With r2SCAN meta-GGA, we obtain for a two-dimensional crystal of niobium disulfide (double layer, 180° relative rotation, S facing a hollow of the other layer) an electron work function of 6.2 eV.
Calculations on a two-dimensional crystal of tungsten diselenide (bilayer, parallel stacking, Se above a hollow site) with rev-vdW-DF2 yield an electron affinity (EA) of 3.8 eV.